{"formula": "LaCuAuSn2", "sg": "#129", "case": "197Au nuclear gamma resonance (NGR) spectrum", "xc": "r2SCAN meta-GGA", "quadrupole splitting (Au) [mm/s]": -1.10, "field gradient Vzz (Au) [×10²¹ V/m²]": -10.3, "field gradient's asymmetry (Au)": 0.00}
{"formula": "ruthenium(0001)–lithium niobate-structured lithium tantalate (11−20) interface", "xc": "r2SCAN+rVV10", "remark": "this method failed a lab check: a work of adhesion's change between two substrates", "work of separation [J/m²]": 1.54, "work of adhesion (at most twice the metal's surface energy) [J/m²]": 1.54, "contact angle [degrees]": 121}
{"formula": "Fr2CoCl5", "sg": "I4mm", "xc": "r2SCAN+U+rVV10 shifted to the HSE06 gap", "refractive index at long wavelengths": 1.85, "electronic permittivity": 3.42, "refractive index at 589 nm": 1.78, "birefringence at long wavelengths": 0.204, "birefringence at 589 nm": 0.764, "onset of direct absorption at 1 per μm [eV]": 2.01}
{"formula": "MgCoFeO4", "sg": "#91", "xc": "r2SCAN+U", "volume [Å³ per atom]": 10.1}
{"formula": "LaLuO3", "sg": "#62", "xc": "GW (G0W0@r2SCAN)", "computed band gap [eV]": 6.90, "measured": "optical gap 5.6 eV (perovskite)"}
{"formula": "MnZnGe", "sg": "#139", "xc": "r2SCAN + spin-orbit coupling", "orbital moments (spins along [114], Mn) [μB]": 0.010, "orbital moments (spins along [1 1 −0.05], Mn) [μB]": 0.013}
{"formula": "CrMnFeGe", "sg": "#119", "xc": "r2SCAN meta-GGA", "mean Bader basin volume (Cr) [Å³]": 11.7, "mean Bader basin volume (Mn) [Å³]": 12.1, "mean Bader basin volume (Fe) [Å³]": 12.8, "mean Bader basin volume (Ge) [Å³]": 17.4}
{"formula": "Mg6Ir2Pd", "sg": "#164", "case": "neutral iridium vacancy (VIr), Ir-rich limit", "xc": "r2SCAN meta-GGA", "unrelaxed formation energy [eV]": 2.22}
{"formula": "MnFe2Rh9", "sg": "P4/mmm", "xc": "r2SCAN + spin-orbit coupling", "orbital moments (spins along c, Mn) [μB]": 0.021, "orbital moments (spins along c, Fe) [μB]": 0.060, "orbital moments (spins along a, Mn) [μB]": 0.024, "orbital moments (spins along a, Fe) [μB]": 0.061}
{"formula": "Cs8Au3Br4", "sg": "#12", "xc": "r2SCAN+rVV10", "energy above hull [meV/atom]": 79, "cohesive energy [eV/atom]": 2.73, "formation energy with spin-orbit coupling [eV/atom]": -1.126}
{"formula": "CrPd8Au2", "sg": "C2/m", "xc": "r2SCAN + spin-orbit coupling", "orbital moments (spins along [−0.02 0 1], Cr) [μB]": 0.036, "orbital moments (spins along b, Cr) [μB]": 0.038}
{"formula": "BaZrN2", "sg": "#129", "case": "sulfur atom occupying a nitrogen lattice site (SN), direct coordinates 0.25 0.25 0.68, Wyckoff symbol 2c", "xc": "r2SCAN with HSE06 band edges", "remark": "further charges may be stable", "transition level above valence band (+1/0) [eV]": 2.06}
{"formula": "Ti3MnPd12", "sg": "P4/mmm", "xc": "r2SCAN + spin-orbit coupling", "magnetic anisotropy constant [MJ/m³]": -0.12, "magnetic anisotropy energy [meV per magnetic atom]": -0.18}
{"formula": "MgMnAsO6", "sg": "#163", "xc": "r2SCAN+U", "elastic constant (C15) [GPa]": -7.8}
{"formula": "Fe3Ge4", "sg": "#12", "xc": "r2SCAN + spin-orbit coupling", "magnetic anisotropy constant [MJ/m³]": 0.34, "magnetic anisotropy energy [meV per magnetic atom]": 0.074}
{"formula": "Ba2YTaO6", "sg": "#87", "case": "magnesium atom occupying an yttrium lattice site (MgY), at the defect's most favorable μ limit", "xc": "r2SCAN with HSE06 band edges", "formation energy with Fermi level at valence band top (charge 0) [eV]": 1.23}
{"formula": "Ti4WPd3", "sg": "P4/mmm", "xc": "r2SCAN + spin-orbit coupling", "magnetic anisotropy constant [MJ/m³]": -0.091, "magnetic anisotropy energy [meV per magnetic atom]": -0.036}
{"formula": "LaCrRuO6", "sg": "P-1", "xc": "r2SCAN meta-GGA", "Neel temperature [K]": 53, "mean field temperature [K]": 185, "Curie Weiss temperature [K]": -147, "magnon bandwidth [meV]": 47, "fastest magnon speed [km/s]": 13, "slowest magnon speed [km/s]": 3.4}
{"formula": "ZnTaNbO6", "sg": "#18", "xc": "r2SCAN meta-GGA", "rms displacement along one axis at 0 K (Zn) [Å]": 0.042, "rms displacement along one axis at 0 K (Ta) [Å]": 0.027, "rms displacement along one axis at 0 K (Nb) [Å]": 0.032, "rms displacement along one axis at 0 K (O) [Å]": 0.054}
{"formula": "CaV4O10", "sg": "#25", "xc": "r2SCAN+U", "Neel temperature [K]": 5.8}
{"formula": "KCuVBr5", "sg": "#15", "xc": "r2SCAN + spin-orbit coupling", "orbital moments (spins along [1 0 0.48], Cu) [μB]": 0.018, "orbital moments (spins along [1 0 0.48], V) [μB]": -0.029}
{"formula": "Ti8IrPd3", "sg": "P4/mmm", "case": "193Ir Mössbauer spectrum", "xc": "r2SCAN meta-GGA", "quadrupole splitting (Ir) [mm/s]": -2.20, "field gradient Vzz (Ir) [×10²¹ V/m²]": -14.3, "field gradient's asymmetry (Ir)": 0.00}
{"formula": "Fe3Rh4Si", "sg": "#139", "xc": "r2SCAN + spin-orbit coupling", "orbital moments (spins along c, Rh) [μB]": 0.035, "orbital moments (spins along a, Rh) [μB]": 0.036}
{"formula": "zinc-blende InP", "sg": "#216", "case": "tin atom occupying a phosphorus lattice site (SnP)", "xc": "HSE06 hybrid DFT", "transition level above valence band (+1/0) [eV]": 0.19, "transition level below conduction band (+1/0) [eV]": 1.23, "transition level above valence band (0/-1) [eV]": 0.61, "transition level below conduction band (0/-1) [eV]": 0.80}
{"formula": "La2PtAl3", "sg": "#166", "xc": "r2SCAN meta-GGA", "field gradient Vzz (Pt) [×10²¹ V/m²]": 2.49, "field gradient's asymmetry (Pt)": 0.00}
{"formula": "cerussite (PbCO3)", "sg": "Pnma", "case": "Cl on O's site, site 4c at 0.1 0.25 0.59, in the growth that favours it most", "xc": "r2SCAN with HSE06 band edges", "formation energy with Fermi level at valence band top (charge +1) [eV]": -0.52}
{"formula": "Ba2Ir3AuSn4", "sg": "#115", "case": "197Au nuclear gamma resonance (NGR) spectrum", "xc": "r2SCAN meta-GGA", "quadrupole splitting (Au) [mm/s]": 1.61, "field gradient Vzz (Au) [×10²¹ V/m²]": 15.2, "field gradient's asymmetry (Au)": 0.00}
{"formula": "Ni2PdPt", "sg": "Cmmm", "xc": "r2SCAN + spin-orbit coupling", "magnetic anisotropy constant [MJ/m³]": 0.26, "magnetic anisotropy energy [meV per magnetic atom]": 0.043}
{"formula": "CsLuMnS3", "sg": "Cmcm", "xc": "r2SCAN + spin-orbit coupling", "orbital moments (spins along c, Mn) [μB]": 0.005, "orbital moments (spins along [0.13 1 0], Mn) [μB]": 0.010}
{"formula": "V2WTe6", "sg": "#12", "xc": "r2SCAN + spin-orbit coupling", "orbital moments (spins along b, V) [μB]": 0.023, "orbital moments (spins along [0.60 0 1], V) [μB]": -0.004}
{"formula": "ZrCoBi", "sg": "F-43m", "case": "holes", "xc": "HSE06 + spin-orbit coupling", "Seebeck coefficient at 300 K (doping 1e+18 per cm³) [μV/K]": 526, "Seebeck coefficient at 300 K (doping 1e+19 per cm³) [μV/K]": 330, "Seebeck coefficient at 300 K (doping 1e+20 per cm³) [μV/K]": 154, "Seebeck coefficient at 300 K (doping 1e+21 per cm³) [μV/K]": 74}
{"formula": "AuIrS2", "sg": "#194", "xc": "r2SCAN meta-GGA", "quadrupole coupling size (Ir) [MHz]": 278, "highest NQR line (Ir) [MHz]": 139}